Task: estimate the r2SCAN meta-GGA result for a freestanding 0.95-nm-diameter nanowire oriented along the [001] direction of TiSi2 (#63) (wire stoichiometry Ti6Si12, 18-atom 1D unit cell, axial current, 300 K, resolved by projection on spheres around the atoms) (remark: magnetic here, unlike the bulk, perhaps spuriously; its moments gain little, and may vanish with more k-points).
Answer: share of the ballistic conductance (on the undercoordinated atoms) 70.0 %

Task: estimate the r2SCAN meta-GGA result for a free-standing 2.94 nm thick (110) film of MoSi2 (I4/mmm) (13 atomic layers, with 5.6 O atoms/nm² adsorbed in an ordered layer on the top face, 300 K, current along [1-1-1], by projection on atomic spheres).
Answer: share of the ballistic conductance (layer 6 from the top, Mo/Si) 3.8 %, share of the ballistic conductance (layer 7 from the top, Mo/Si) 3.7 %, share of the ballistic conductance (layer 8 from the top, Mo/Si) 3.9 %, share of the ballistic conductance (layer 9 from the top, Mo/Si) 4.2 %, share of the ballistic conductance (layer 10 from the top, Mo/Si) 4.7 % and share of the ballistic conductance (layer 11 from the top, Mo/Si) 5.2 %